DFT results

TiHfCN in P4mm; MACE-MPA-0 (machine-learned potential); B_0: 268 GPa
LiICl2 in P63/mmc; HSE06; electron effective mass: 0.53 m0
ordered Sn0.4Si0.6 in Imm2; PBEsol; volume: 25.3 Å³ per atom
In5AlAs6 in P3m1, -2.25% uniaxial strain along [1-100], other dimensions held; HSE06; calculated bandgap energy: 0.71 eV
WC-type RuB; r²SCAN; (ρλ)_ab: 7.965 10⁻¹⁶ Ω m²; ρλ product along [001]: 24.95 10⁻¹⁶ Ω m²
Cs2TiBr4Cl2 in I4/mmm; LDA; ΔH_f: -1.94 eV/atom
SrRhIrGe2 in I-4m2; r²SCAN; ΔH_f: -0.79 eV/atom
Ti6InSi in P-6m2; HISS; volume: 16.4 Å³ per atom
ZrTiRu in I4mm; PET-OMat-S (machine-learned potential); B_0: 146 GPa
FeRhCu4 in Amm2; vdW-DF-C09; density of states N(E) averaged over approximately E_F ± 0.2 eV: 0.631 states/eV per atom; spin polarisation near the Fermi level: -44.59 %; largest atomic spin magnetic moment: 2.807 μB
V4B2SnGe in P-6m2; PET-MAD-S 1.6 (machine-learned potential); volume: 13.1 Å³ per atom
Ga4Al2BSb7 in R3m; MS-B86bl (remark: doubtful: it includes the strain energy of another functional's geometry); ΔH_f: 0.00 eV/atom